DFT results

Formula  Symmetry  Case  Theory  Density of states N(E) averaged over approximately E<sub>F</sub> ± 0.2 eV [states/eV per atom]
TiPtCuAl  F-43m, No. 216  (110) slab, 4.3 Å thick layer  hybrid DFT (HSE06)  0.527